Computed values

1. a-HfO2 with a surface OH coverage of 6.7 per nm², reaction [C7H17NO2Si]H* + Hf(NMe2)4 → [C7H17NO2Si]Hf(NMe2)3* + HNMe2 (Hf(NMe2)4 = tetrakis(dimethylamido)hafnium) at a full inhibitor layer of (3-aminopropyl)triethoxysilane (bound by APTES + H* → SiC7H18NO2* + C2H6O; 1.7 per nm²), less one molecule per cell,, 10 Pa gas pressure, 1.19 nm² cell: transition-state theory on r2SCAN+rVV10 (remark: not checked against measurements; one patch of a glass that a learned potential made; the reference layer relaxed to a lower form; with estimated vibrations) log10 of the prefactor of the reaction from the adsorbed state in s⁻¹ at 250 °C 13.1, lg(k/s⁻¹) for the reaction starting from the adsorbed state, 250 °C -3.2